| formula | system | method | remark | IIR per cell (E ⊥ surface) [km/mol] |
|---|---|---|---|---|
| (101) surface of α-cristobalite SiO2 with 4.9 Q³ silanols/nm² | band of the rock of CH3 bonded to Si (mixed with the antisymmetric Si-C stretch of CH3 bonded to Si; the 4th highest in wavenumber of 4 such; one mode per cell) at the reacting site after the step O-H* + SiMe3Cl → O-SiMe2Cl* + CH4, 1.6 nm² cell | DFT-PBEsol | not checked against measurements; the product may have lower forms | 0.0 |
| (111) face of silicon with one hydrogen atom chemisorbed on each outermost atom | band of the Si-H stretch of SiH bonded to three Si (9 modes per cell), 1.2 nm² cell | r²SCAN+rVV10 | not checked against measurements; this method's intensities are noisy on Si and Ge, and weak ones by twofold or more | 140 |